ωB97M-V/C-PCM//B3LYP-D4 run on reaction of SiCl(OH)2-Cl with aqueous H3O⁺ that breaks the Si-Cl bond by acid hydrolysis, microsolvated by 3 extra waters, 1 mol/L etchant, associative route (remark: this method missed its lab check; probably too high, as the hydronium must stay beside the bond) finished: ΔG of the reactant complex vs. separated reactants (25 °C) = 39.1 kJ/mol, ΔG of TS1 for Si-O bond formation at 25 °C with respect to the separate reactants = 72.2 kJ/mol, Gibbs free energy change for forming the intermediate adduct from the separated reactants at 25 °C = 64.3 kJ/mol, ΔG(TS2, Si–Cl cleavage + H transfer) vs. separated reactants at 25 °C = 71.6 kJ/mol, Gibbs free energy of the product complex relative to the separated reactants at 25 °C = 41.0 kJ/mol
PBE0-D3(BJ)/SMD//B3LYP-D4 run on breaking of the Si-N bond of the SiN_x model cluster Si(NHSiH3)3-NH2 by the HF/H3O⁺ pair in water, associative mechanism, 3 additional explicit waters, preformed etchant complex at 1 mol/L (remark: this method missed its lab check) finished: ΔG of the reactant complex vs. separated reactants (25 °C) = -34.3 kJ/mol, free energy of activation from the separated reactants to the first transition state at 25 °C (Si–F bond formation with 2 hydrogen transfers) = -1.1 kJ/mol, free energy of intermediate 1 (adduct) at 25 °C with respect to the separated reactants = -50.6 kJ/mol, Gibbs free energy change from the isolated reactants to the second transition state (hydrogen transfer) at 25 °C = -50.5 kJ/mol, ΔG of the second intermediate vs. separated reactants (adduct, 25 °C) = -68.7 kJ/mol, Gibbs energy ΔG of the Si–N bond-breaking transition state TS3 at 25 °C referenced to infinitely separated reactants = -27.4 kJ/mol
ωB97M-V/C-PCM//B3LYP-D4 run on aqueous Si–Si hydrolysis of the silicon model cluster SiH(OH)2–SiH3, model with 3 extra explicit waters, reacting directly in pure water without forming an adduct (remark: this method missed its lab check) finished: ΔG of the reactant complex vs. separated reactants (25 °C) = 9.5 kJ/mol, Gibbs energy of activation Δ‡G at 25 °C for step 1 (silicon–oxygen bond formation, silicon–silicon bond cleavage and hydrogen transfer) referenced to the separated reactants = 101.3 kJ/mol, Gibbs energy with respect to the infinitely separated reactants of the intermediate with the bond cleaved and a new group attached to the centre at 25 °C = 78.8 kJ/mol, Gibbs free energy of the product complex relative to the separated reactants at 25 °C = -105.0 kJ/mol
ωB97M-V/SMD//B3LYP-D4 run on aqueous-phase scission of the silicon–oxygen bond in Si(OH)3-OSi(OH)F2 (a molecular model for SiO2) by the F⁻ ion, microsolvated by 3 extra waters, 1 mol/L etchant, associative route (remark: this method missed its lab check) finished: ΔG of the reactant complex vs. separated reactants (25 °C) = -7.9 kJ/mol, ΔG of TS1 for Si-F bond formation at 25 °C with respect to the separate reactants = 29.3 kJ/mol, Gibbs free energy change for forming the intermediate adduct from the separated reactants at 25 °C = -2.1 kJ/mol, ΔG(isolated reactants → transition state 2) for cleavage of the Si–O bond at 25 °C = 27.6 kJ/mol, Gibbs free energy of the product complex relative to the separated reactants at 25 °C = 4.3 kJ/mol
r2SCAN-D4/SMD//B3LYP-D4 run on reaction of the SiO2 model cluster Si(OSiH3)3-OH with two molecules of HF in water that breaks the Si–O bond, associative mechanism, 3 additional explicit waters, preformed etchant complex at 1 mol/L (remark: this method missed its lab check) finished: ΔG of the reactant complex vs. separated reactants (25 °C) = 22.5 kJ/mol, ΔG of TS1 for Si-F bond formation at 25 °C with respect to the separate reactants = 60.3 kJ/mol, free energy of intermediate 1 (adduct) at 25 °C with respect to the separated reactants = 43.0 kJ/mol, free energy at 25 °C of the second activated complex (2 hydrogen transfers) relative to the sum of the individual reactant free energies = 39.7 kJ/mol, ΔG of the second intermediate vs. separated reactants (adduct, 25 °C) = 29.2 kJ/mol, Gibbs energy ΔG of the Si–O bond-breaking transition state TS3 at 25 °C referenced to infinitely separated reactants = 42.5 kJ/mol
r2SCAN-D4/SMD//B3LYP-D4 run on Si nitride Si-N bond cleavage by OH⁻ (Si(NH2)2(OH)-NHSiH3 cluster, aqueous phase), 1 further explicit water, etchant at 1 mol/L, associative path (remark: this method missed its lab check; with so few waters the separated reactants lie too high, so the etchant seems too reactive) finished: ΔG of the reactant complex vs. separated reactants (25 °C) = -14.3 kJ/mol, ΔG of TS1 for Si-O bond formation at 25 °C with respect to the separate reactants = 39.3 kJ/mol, Gibbs free energy change for forming the intermediate adduct from the separated reactants at 25 °C = 11.2 kJ/mol, ΔG_TS2 (Si-N breaking + 2 H transfers, T = 25 °C, relative to the free reactants) = 31.2 kJ/mol, Gibbs free energy of the product complex relative to the separated reactants at 25 °C = -37.7 kJ/mol
ωB97M-V/SMD//B3LYP-D4 run on aqueous cleavage of the Si-C bond of Si(OH)3-CH2SiH3 (a cluster model of SiC or SiCO) by OH⁻ with N(CH3)4⁺, associative mechanism, 3 additional explicit waters, preformed etchant complex at 1 mol/L (remark: this method missed its lab check) finished: ΔG of the reactant complex vs. separated reactants (25 °C) = -15.2 kJ/mol, ΔG of TS1 for Si-O bond formation at 25 °C with respect to the separate reactants = 44.8 kJ/mol, Gibbs free energy change for forming the intermediate adduct from the separated reactants at 25 °C = 18.4 kJ/mol, ΔG of TS2 vs. separated reactants (Si–C cleavage + H transfer, 25 °C) = 89.1 kJ/mol, Gibbs free energy of the product complex relative to the separated reactants at 25 °C = -96.8 kJ/mol
PBE0-D3(BJ)/SMD//B3LYP-D4 run on aqueous cleavage of the Al-N bond of Al(OH)2(H2O)-NHAl(OH)2(H2O) (a cluster model of AlN) by H2O2 (keeping its O-O bond), 3 additional explicit water molecules, 1 M etchant, pathway in which the metal first binds the incoming group (remark: this method missed its lab check; includes the metal's uptake of water; the metal may hold too few waters; forms with a further bridge, which can be much lower, were left out) finished: ΔG of the reactant complex vs. separated reactants (25 °C) = -12.3 kJ/mol, ΔG of TS1 for Al-O bond formation at 25 °C with respect to the separate reactants = 12.2 kJ/mol, ΔG(INT1) at 25 °C relative to separated reactants (scissile bond intact, incoming non-water ligand coordinated to the metal) = 5.1 kJ/mol, free energy at 25 °C of the second activated complex (2 hydrogen transfers) relative to the sum of the individual reactant free energies = 9.6 kJ/mol, Gibbs free energy of the second intermediate (bond intact, new non-water ligand on the metal) relative to the separated reactants at 25 °C = 6.9 kJ/mol, relative Gibbs energy of TS3 (Al-N scission and H transfer, 25 °C, separated reactants = 0) = 53.8 kJ/mol
LC-ωPBE-D3(BJ)/SMD//B3LYP-D4 run on the aqueous cleavage of the Si-O bond of Si(CH3)3-OSiH3 (a cluster model of a low-k organosilicate) by acetic acid, 3 further explicit waters, etchant at 1 mol/L, associative path (remark: this method missed its lab check) finished: ΔG of the reactant complex vs. separated reactants (25 °C) = 25.2 kJ/mol, ΔG of TS1 for Si-O bond formation at 25 °C with respect to the separate reactants = 118.6 kJ/mol, Gibbs free energy change for forming the intermediate adduct from the separated reactants at 25 °C = 114.2 kJ/mol, Gibbs free energy of the product complex relative to the separated reactants at 25 °C = 48.3 kJ/mol
LC-ωPBE-D3(BJ)/SMD//B3LYP-D4 run on aqueous cleavage of the Hf-O bond of Hf(OH)3-OTi(OH)3 (a cluster model of doped or mixed HfO2) by H2O2 (keeping its O-O bond), 3 additional explicit water molecules, 1 M etchant, pathway in which the metal first binds the incoming group (remark: this method missed its lab check; includes the metal's uptake of water; the metal may hold too few waters; forms with a further bridge, which can be much lower, were left out) finished: ΔG of the reactant complex vs. separated reactants (25 °C) = -54.9 kJ/mol, free energy of activation from the separated reactants to the first transition state at 25 °C (Hf–O bond formation with 2 hydrogen transfers) = -0.7 kJ/mol, ΔG(INT1) at 25 °C relative to separated reactants (scissile bond intact, incoming non-water ligand coordinated to the metal) = -54.7 kJ/mol, G(TS2) − G(separated reactants) at 25 °C (TS2: Hf–O formation + 2 H transfers) = -11.4 kJ/mol, Gibbs free energy of the second intermediate (bond intact, new non-water ligand on the metal) relative to the separated reactants at 25 °C = -41.4 kJ/mol, Gibbs energy ΔG of the Hf–O bond-breaking transition state TS3 at 25 °C referenced to infinitely separated reactants = 8.3 kJ/mol
ωB97M-V/SMD//B3LYP-D4 run on the aqueous cleavage of the Si-O bond of Si(CH3)(OH)2-OSiH3 (a cluster model of a low-k organosilicate) by water, 3 further explicit waters, in pure water, associative path (remark: this method missed its lab check) finished: ΔG of the reactant complex vs. separated reactants (25 °C) = 11.2 kJ/mol, Gibbs free energy change for forming the intermediate adduct from the separated reactants at 25 °C = 108.6 kJ/mol, Gibbs free energy of the product complex relative to the separated reactants at 25 °C = 26.0 kJ/mol
ωB97M-V/SMD//B3LYP-D4 run on hydrolysis of the Si–N bond in the silicon nitride cluster model Si(NH2)2F-NHSiH3 by water in aqueous solution, +4 explicit H2O, pure H2O, associative (remark: this method missed its lab check) finished: ΔG of the reactant complex vs. separated reactants (25 °C) = 19.6 kJ/mol, ΔG of TS1 for Si-O bond formation at 25 °C with respect to the separate reactants = 38.5 kJ/mol, free energy of intermediate 1 (adduct) at 25 °C with respect to the separated reactants = 33.2 kJ/mol, ΔG of the second intermediate vs. separated reactants (adduct, 25 °C) = 59.3 kJ/mol, ΔG(separated reactants → adduct IM3) at 25 °C = -22.6 kJ/mol, fourth transition-state free energy with respect to infinitely separated reactants (hydrogen transfer, 25 °C) = 34.7 kJ/mol
PBE0-D3(BJ)/SMD//B3LYP-D4 run on Si–C cleavage reaction of Si(CH2SiH3)F2-CH2SiH3 (a cluster modeling SiC or SiCO) with HF in water, microsolvated by 3 extra waters, 1 mol/L etchant, associative route (remark: this method missed its lab check) finished: ΔG of the reactant complex vs. separated reactants (25 °C) = 31.7 kJ/mol, ΔG at 25 °C from the separated reactants to the first transition state (Si–F bond formation with hydrogen transfer) = 46.8 kJ/mol, Gibbs free energy change for forming the intermediate adduct from the separated reactants at 25 °C = 45.7 kJ/mol, Gibbs free energy of TS2 (Si–C bond cleavage with 2 H transfers) relative to the separated reactants at 25 °C = 155.9 kJ/mol, Gibbs free energy of the product complex relative to the separated reactants at 25 °C = -35.6 kJ/mol
r2SCAN-D4/SMD//B3LYP-D4 run on aqueous cleavage of the Ge-O bond of Ge(OH)3-OH by H2O2 (keeping its O-O bond), microsolvated by 3 extra waters, 1 mol/L etchant, associative route (remark: this method missed its lab check) finished: ΔG of the reactant complex vs. separated reactants (25 °C) = 11.6 kJ/mol, free energy of activation from the separated reactants to the first transition state at 25 °C (Ge–O bond formation with 2 hydrogen transfers) = 43.9 kJ/mol, free energy of intermediate 1 (adduct) at 25 °C with respect to the separated reactants = 34.8 kJ/mol, ΔG of the second intermediate vs. separated reactants (adduct, 25 °C) = 26.7 kJ/mol, Gibbs energy ΔG of the Ge–O bond-breaking transition state TS3 at 25 °C referenced to infinitely separated reactants = 38.7 kJ/mol, Gibbs free energy of the product complex relative to the separated reactants at 25 °C = 21.7 kJ/mol
ωB97M-V/SMD//B3LYP-D4 run on aqueous-phase scission of the tin–oxygen bond in Sn(OH)3-OSn(OH)3 (a molecular model for SnO2) by the F⁻ ion, 3 additional explicit water molecules, 1 M etchant, pathway in which the metal first binds the incoming group (remark: this method missed its lab check; includes the metal's uptake of water; the metal may hold too few waters; forms with a further bridge, which can be much lower, were left out) finished: ΔG of the reactant complex vs. separated reactants (25 °C) = -66.9 kJ/mol, free energy of activation from the separated reactants to the first transition state at 25 °C (Sn–F bond formation with 2 hydrogen transfers) = -31.1 kJ/mol, intermediate free energy referenced to the free reactants (bond not yet broken, entering group other than water bonded to the metal, 25 °C) = -53.0 kJ/mol, ΔG(isolated reactants → transition state 2) for cleavage of the Sn–O bond at 25 °C = -50.0 kJ/mol, Gibbs free energy of the product complex relative to the separated reactants at 25 °C = -77.0 kJ/mol
r2SCAN-D4/SMD//B3LYP-D4 run on the aqueous cleavage of the Si-O bond of Si(CH3)3-OSiH3 (a cluster model of a low-k organosilicate) by water, 3 further explicit waters, in pure water, direct path with no adduct (remark: this method missed its lab check) finished: ΔG of the reactant complex vs. separated reactants (25 °C) = 20.2 kJ/mol, G(TS) − G(separated reactants) at 25 °C for forming Si-O, breaking Si-O and transferring 4 H = 139.8 kJ/mol, Gibbs free energy of the product complex relative to the separated reactants at 25 °C = 27.2 kJ/mol
ωB97M-V/SMD//B3LYP-D4 run on attack of HF in water that splits the Ga–O bond of the anionic gallium silicate model cluster [Ga(OH)3–OSi(OH)3]⁻, 3 additional explicit water molecules, 1 M etchant, pathway in which the metal first binds the incoming group (remark: this method missed its lab check; includes the metal's uptake of water; the metal may hold too few waters; forms with a further bridge, which can be much lower, were left out) finished: ΔG of the reactant complex vs. separated reactants (25 °C) = -7.2 kJ/mol, ΔG of TS1 for Ga-F bond formation at 25 °C with respect to the separate reactants = 19.5 kJ/mol, ΔG(INT1) at 25 °C relative to separated reactants (scissile bond intact, incoming non-water ligand coordinated to the metal) = -24.2 kJ/mol, free energy at 25 °C of the second activated complex (2 hydrogen transfers) relative to the sum of the individual reactant free energies = 32.5 kJ/mol, Gibbs free energy of the second intermediate (bond intact, new non-water ligand on the metal) relative to the separated reactants at 25 °C = 3.8 kJ/mol, Gibbs free energy of the product complex relative to the separated reactants at 25 °C = -8.1 kJ/mol
r2SCAN-D4/SMD//B3LYP-D4 run on Si-H bond cleavage in Si(OSiH3)(SiH3)2-H (cluster model of Si native oxide) by aqueous OH⁻, microsolvated by 3 extra waters, 1 mol/L etchant, associative route (remark: this method missed its lab check) finished: ΔG of the reactant complex vs. separated reactants (25 °C) = 35.3 kJ/mol, Gibbs free energy change for forming the intermediate adduct from the separated reactants at 25 °C = 13.0 kJ/mol, TS2 free energy referenced to the infinitely separated reactants (Si–H bond rupture and 2-fold H transfer, 25 °C) = 23.5 kJ/mol, Gibbs free energy of the product complex relative to the separated reactants at 25 °C = -95.3 kJ/mol
PBE0-D3(BJ)/SMD//B3LYP-D4 run on the aqueous oxidation of the Si-H bond of SiH(SiH3)2-H (a cluster model of silicon) by HO2⁻, 1 further explicit water, etchant at 1 mol/L, multistep oxidation (remark: this method missed its lab check; with so few waters the separated reactants lie too high, so the etchant seems too reactive) finished: ΔG of the reactant complex vs. separated reactants (25 °C) = 30.1 kJ/mol, Gibbs free energy change for forming the intermediate adduct from the separated reactants at 25 °C = 13.6 kJ/mol, ΔG‡ of TS2 measured from the separated reactants at 25 °C (H–O formation with Si–H and O–O scission) = 55.4 kJ/mol, Gibbs free energy of the product complex relative to the separated reactants at 25 °C = -411.7 kJ/mol
ωB97M-V/SMD//B3LYP-D4 run on aqueous oxidation of the Si-Si bond of Si(OSiH3)3-SiH3 (a cluster model of silicon under its native oxide) by H2O2, +3 explicit H2O, 1 M etchant, 1-step oxidation (remark: this method missed its lab check) finished: ΔG of the reactant complex vs. separated reactants (25 °C) = 40.3 kJ/mol, Gibbs energy of the transition state relative to the separated reactants (2 Si-O bonds form, Si-Si breaks, O-O breaks and 4 H transfers, 25 °C) = 114.8 kJ/mol, Gibbs free energy of the product complex relative to the separated reactants at 25 °C = -512.7 kJ/mol
r2SCAN-D4/SMD//B3LYP-D4 run on the aqueous cleavage of the Si-O bond of Si(OH)2F-OSiH3 (a cluster model of SiO2) by H3PO4 with H3O⁺, 3 further explicit waters, etchant at 1 mol/L, its parts already together, associative path (remark: this method missed its lab check) finished: ΔG of the reactant complex vs. separated reactants (25 °C) = 16.5 kJ/mol, ΔG of TS1 for Si-O bond formation at 25 °C with respect to the separate reactants = 39.6 kJ/mol, free energy of intermediate 1 (adduct) at 25 °C with respect to the separated reactants = 18.6 kJ/mol, ΔG of the second intermediate vs. separated reactants (adduct, 25 °C) = 56.4 kJ/mol, Gibbs free energy of the product complex relative to the separated reactants at 25 °C = 22.7 kJ/mol
ωB97M-V/SMD//B3LYP-D4 run on the aqueous cleavage of the Si-Ge bond of SiH2(GeH3)-GeH3 (a cluster model of SiGe) by water (helped by F⁻), 3 further explicit waters, etchant at 1 mol/L, direct path with no adduct (remark: this method missed its lab check) finished: ΔG of the reactant complex vs. separated reactants (25 °C) = 29.6 kJ/mol, Gibbs energy with respect to the infinitely separated reactants of the intermediate with the bond cleaved and a new group attached to the centre at 25 °C = 72.6 kJ/mol, Gibbs free energy change from the isolated reactants to the second transition state (hydrogen transfer) at 25 °C = 88.9 kJ/mol, Gibbs free energy of the product complex relative to the separated reactants at 25 °C = -35.1 kJ/mol
LC-ωPBE-D3(BJ)/SMD//B3LYP-D4 run on SiF3-OAs(OH)2 + HF2⁻ reaction in water (Si–O cleavage, cluster model of arsenic-doped oxide), microsolvated by 3 extra waters, 1 mol/L etchant, associative route (remark: this method missed its lab check) finished: ΔG of the reactant complex vs. separated reactants (25 °C) = 20.9 kJ/mol, ΔG at 25 °C from the separated reactants to the first transition state (Si–O bond formation with hydrogen transfer) = 25.5 kJ/mol, free energy of intermediate 1 (adduct) at 25 °C with respect to the separated reactants = 7.9 kJ/mol, relative Gibbs energy of TS2 (Si-F formation and H transfer, 25 °C, separated reactants = 0) = 31.6 kJ/mol, ΔG of the second intermediate vs. separated reactants (adduct, 25 °C) = -15.7 kJ/mol, Gibbs energy ΔG of the Si–O bond-breaking transition state TS3 at 25 °C referenced to infinitely separated reactants = 6.5 kJ/mol
LC-ωPBE-D3(BJ)/SMD//B3LYP-D4 run on the aqueous cleavage of the Si-O bond of Si(OH)3-OGe(OH)3 (a cluster model of SiGe's oxide) by water (helped by H3PO4), 3 further explicit waters, etchant at 1 mol/L, associative path (remark: this method missed its lab check) finished: ΔG of the reactant complex vs. separated reactants (25 °C) = 16.6 kJ/mol, free energy of intermediate 1 (adduct) at 25 °C with respect to the separated reactants = 61.7 kJ/mol, free energy at 25 °C of the second activated complex (2 hydrogen transfers) relative to the sum of the individual reactant free energies = 67.7 kJ/mol, ΔG of the second intermediate vs. separated reactants (adduct, 25 °C) = 65.5 kJ/mol, free energy of the H-transfer transition state TS3 relative to the isolated reactants at 25 °C = 65.0 kJ/mol, ΔG(separated reactants → adduct IM3) at 25 °C = 64.1 kJ/mol
DLPNO-CCSD(T)/CBS//B3LYP-D4 plus ωB97M-V/SMD solvation run on wet-chemical scission of the aluminum silicate model compound Al(OH)2(H2O)–OSi(OH)3 at its Al–O bond by aqueous H2O2 along a pathway that conserves the O–O bond, 3 additional explicit water molecules, 1 M etchant, pathway in which the metal first binds the incoming group (remark: this method missed its lab check; includes the metal's uptake of water; the metal may hold too few waters; forms with a further bridge, which can be much lower, were left out) finished: ΔG of the reactant complex vs. separated reactants (25 °C) = -1.1 kJ/mol, ΔG of TS1 for Al-O bond formation at 25 °C with respect to the separate reactants = 10.4 kJ/mol, ΔG(INT1) at 25 °C relative to separated reactants (scissile bond intact, incoming non-water ligand coordinated to the metal) = 9.9 kJ/mol, Gibbs free energy change from the isolated reactants to the second transition state (hydrogen transfer) at 25 °C = 28.2 kJ/mol, Gibbs free energy of the second intermediate (bond intact, new non-water ligand on the metal) relative to the separated reactants at 25 °C = 14.8 kJ/mol, free energy of the H-transfer transition state TS3 relative to the isolated reactants at 25 °C = 54.4 kJ/mol
ωB97M-V/C-PCM//B3LYP-D4 run on aqueous cleavage of the Sn-O bond of Sn(OH)3-OGa(OH)2(H2O) (a cluster model of an oxide of In, Ga, Zn or Sn, such as IGZO or ITO) by H2O2 (keeping its O-O bond), 3 additional explicit water molecules, 1 M etchant, pathway in which the metal first binds the incoming group (remark: this method missed its lab check; includes the metal's uptake of water; the metal may hold too few waters; forms with a further bridge, which can be much lower, were left out) finished: ΔG of the reactant complex vs. separated reactants (25 °C) = -73.8 kJ/mol, ΔG of TS1 for Sn-O bond formation at 25 °C with respect to the separate reactants = -25.0 kJ/mol, ΔG(INT1) at 25 °C relative to separated reactants (scissile bond intact, incoming non-water ligand coordinated to the metal) = -35.7 kJ/mol, free energy at 25 °C of the second activated complex (2 hydrogen transfers) relative to the sum of the individual reactant free energies = -26.2 kJ/mol, Gibbs free energy of the second intermediate (bond intact, new non-water ligand on the metal) relative to the separated reactants at 25 °C = -83.1 kJ/mol, ΔG(TS3, 2 H transfers) vs. separated reactants at 25 °C = -16.7 kJ/mol
PBE0-D3(BJ)/SMD//B3LYP-D4 run on reaction of the HF2⁻ anion with GeH(SiH3)2–SiH3 (model compound for SiGe) that cleaves the Ge–Si linkage in water, reactants plus 3 explicit H2O, etchant conc. 1 M, direct non-adduct route (remark: this method missed its lab check) finished: ΔG of the reactant complex vs. separated reactants (25 °C) = 30.9 kJ/mol, Gibbs energy of the transition state relative to the separated reactants (Si-F forms, Ge-F forms, Ge-Si breaks and H transfer, 25 °C) = 175.0 kJ/mol, Gibbs free energy of the product complex relative to the separated reactants at 25 °C = 56.1 kJ/mol
ωB97M-V/SMD//B3LYP-D4 run on breaking of the Si-N bond of the SiN_x model cluster Si(OH)F2-NHSiH3 by the HF/H3O⁺ pair in water, associative mechanism, 3 additional explicit waters, preformed etchant complex at 1 mol/L (remark: this method missed its lab check) finished: ΔG of the reactant complex vs. separated reactants (25 °C) = 28.1 kJ/mol, free energy of activation from the separated reactants to the first transition state at 25 °C (Si–F bond formation with 2 hydrogen transfers) = 47.1 kJ/mol, free energy of intermediate 1 (adduct) at 25 °C with respect to the separated reactants = 19.9 kJ/mol, ΔG of the second intermediate vs. separated reactants (adduct, 25 °C) = -22.9 kJ/mol, Gibbs free energy of the product complex relative to the separated reactants at 25 °C = -52.8 kJ/mol
ωB97M-V/SMD//B3LYP-D4 run on hydrolytic Si–N scission mediated by aqueous HF in a Si(NHSiH3)3-NH2 cluster representing silicon nitride, microsolvated by 3 extra waters, 1 mol/L etchant, associative route (remark: this method missed its lab check) finished: ΔG of the reactant complex vs. separated reactants (25 °C) = -2.6 kJ/mol, ΔG at 25 °C from the separated reactants to the first transition state (Si–O bond formation with hydrogen transfer) = 39.0 kJ/mol, Gibbs free energy change for forming the intermediate adduct from the separated reactants at 25 °C = 11.0 kJ/mol, Gibbs free energy of the product complex relative to the separated reactants at 25 °C = -60.9 kJ/mol
ωB97M-V/C-PCM//B3LYP-D4 run on hydrolytic Si–N scission mediated by aqueous NH3 in a Si(NH2)3-NH2 cluster representing silicon nitride, microsolvated by 3 extra waters, 1 mol/L etchant, associative route (remark: this method missed its lab check) finished: ΔG of the reactant complex vs. separated reactants (25 °C) = 28.5 kJ/mol, free energy of intermediate 1 (adduct) at 25 °C with respect to the separated reactants = 76.1 kJ/mol, ΔG of the second intermediate vs. separated reactants (adduct, 25 °C) = 10.6 kJ/mol, ΔG(separated reactants → adduct IM3) at 25 °C = 19.5 kJ/mol, Gibbs energy ΔG of the Si–N bond-breaking transition state TS3 at 25 °C referenced to infinitely separated reactants = 17.2 kJ/mol, Gibbs free energy of the product complex relative to the separated reactants at 25 °C = -29.3 kJ/mol
ωB97M-V/C-PCM//B3LYP-D4 run on reaction of the OH⁻ anion with Hf(OH)3–OHf(OH)3 (model compound for HfO2) that cleaves the Hf–O linkage in water, reactants plus 4 explicit H2O, etchant conc. 1 M, hydrolysis route (remark: this method missed its lab check; includes the metal's uptake of water; the metal may hold too few waters; forms with a further bridge, which can be much lower, were left out) finished: ΔG of the reactant complex vs. separated reactants (25 °C) = -164.6 kJ/mol, relative Gibbs free energy of the Hf–O cleavage TS at 25 °C (separated reactants = 0) = -98.3 kJ/mol, Gibbs free energy of the product complex relative to the separated reactants at 25 °C = -145.8 kJ/mol
r2SCAN-D4/SMD//B3LYP-D4 run on the aqueous cleavage of the Ge-Sn bond of GeF3-SnH3 (a cluster model of GeSn) by F⁻, 3 further explicit waters, etchant at 1 mol/L, associative path (remark: this method missed its lab check) finished: ΔG of the reactant complex vs. separated reactants (25 °C) = 35.6 kJ/mol, free energy of intermediate 1 (adduct) at 25 °C with respect to the separated reactants = -6.7 kJ/mol, ΔG(separated reactants → transition state 2) for forming the Ge–O bond at 25 °C = 6.4 kJ/mol, ΔG of the second intermediate vs. separated reactants (adduct, 25 °C) = 0.3 kJ/mol, Gibbs energy ΔG of the Ge–Sn bond-breaking transition state TS3 at 25 °C referenced to infinitely separated reactants = 86.0 kJ/mol, relative Gibbs energy of IM3 at 25 °C (bond broken, new group bound to the center, separated reactants = 0) = 74.7 kJ/mol